{"compound": "surface reaction between MoO2I2* and BH2* giving MoO2I* and BH2I* on molybdenum (321)", "method": "RPBE//rev-vdW-DF2", "remark": "only an estimate, as no saddle converged", "activation barrier from the separately adsorbed reactants [eV]": 1.33}
{"compound": "reaction C2H2* + O* → CHC* + OH* on the Ru(0001) surface", "method": "rev-vdW-DF2", "remark": "this method missed its lab check", "activation barrier from the separately adsorbed reactants [eV]": 1.82}
{"compound": "conversion of surface-bound cyclo[CCHCH(O)CHCHCH] to cyclo[CCCH(O)CHCHCH] by O adatoms, with OH* as co-product, on Rh(211)", "method": "RPBE//rev-vdW-DF2", "activation barrier from the separately adsorbed reactants [eV]": 1.16}